Simulation summary

When the (100) surface of Ni2GeSi (space group P21) (9.2 Å film) is calculated with SevenNet-0 (machine-learned potential), the surface energy per unit area is 0.34 J/m2.
When Se_Pd⁰ in orthorhombic PdSe2 (Se-rich limit, 24-atom supercell) is calculated with MACE-MPA-0 (machine-learned potential) (remark: doubtful: it includes the strain energy of another functional's geometry), the defect formation enthalpy ΔH_f is 1.05 eV.
We ran PET-MAD-S 1.6 (machine-learned potential) on V_C⁰ (next to 4 Ta and 2 Zr) in zirconium tantalum carbide (ZrTa3C4) (space group Pm-3m) (32-atom supercell, elemental reference states) and found that its defect formation enthalpy ΔH_f is 0.95 eV.
When a two-dimensional structure of WSeTe (space group R3m) (number of layers: 3) is calculated with DFT (LDA) (remark: doubtful), the E_vac − E_CBM is 5.33 eV.
We ran DFT-PBE on the (110) surface plane of Li (space group Im-3m) (14.6-Å-thick slab) and found that its ⟨d_NN⟩ is 2.921 Å, its slab thickness between the outermost nuclei is 11.95 Å and its shortest interatomic distance is 2.895 Å.
We ran BLYP on the (11-20) surface plane of intermetallic TiCu (space group P-6m2) (6.8-Å-thick slab) and found that its vacuum work function is 2.86 eV.
When In_i⁰ in intermetallic InAl4 (space group I4/mmm) (25-atom supercell) is calculated with DFT-PBE, the largest displacement of a host atom is 1.117 Å.
When Zn replacing B in BInP2 (space group P-4m2) (sublattice concentration 1/8) is calculated with PET-OMat-S+D3(BJ) (machine-learned potential), the substitutional energy is -1.42 eV.
We ran DFT-PBEsol on V_Fe⁰ in L10 NiFe (32-atom supercell) and found that its near-Fermi-level density of states (DOS, window half-width ≈ 0.4 eV) is 0.857 states/eV per atom, its spin polarization near the Fermi level is -31.81 %, its cell spin magnetic moment is 48.47 Bohr magnetons and its max. atomic spin moment m_s is 2.705 Bohr magnetons.
When the (110) surface plane of intermetallic PtNi3 (space group P4/mmm) (7.4-Å-thick slab) is calculated with EAM (force field), the surface energy per unit area is 2.22 J/m2.
When Cd_Li in LiF2H (space group R-3m) (1 of 16 replaced) is calculated with revPBE, the cell spin magnetic moment is 1 Bohr magnetons and the max. atomic spin moment m_s is 0.280 Bohr magnetons.
When P_Se (site 5 of 8) in hafnium zirconium titanium selenide (HfZrTi2Se8) (space group P3m1) (doped with 12.5% phosphorus) is calculated with rev-vdW-DF2, the near-Fermi-level density of states (DOS, window half-width ≈ 0.4 eV) is 0.336 states/eV per atom.
We ran DFT-HSE06 on delafossite CuAlO2 (space group R-3m) and found that its calculated band gap E_g is 3.52 eV.
We ran WC on the (010) surface of Ge5Si (space group Imm2) (18.2 Å film, hydrogen-capped) (remark: doubtful: it includes the strain energy of another functional's geometry) and found that its γ (relative to bulk and molecular H2) is 0.258 J/m2.
When a two-dimensional structure of nickel tin oxide (NiSnO2) is calculated with DFT-PBE, the E_vac − E_CBM is 4.01 eV.
We ran DFT-PBE on the (11-20) surface plane of intermetallic CoPd (space group R-3m) (6.7-Å-thick slab) and found that its near-Fermi-level density of states (DOS, window half-width ≈ 0.2 eV) is 1.294 states/eV per atom, its spin polarization near the Fermi level is -72.51 % and its max. atomic spin moment m_s is 2.011 Bohr magnetons.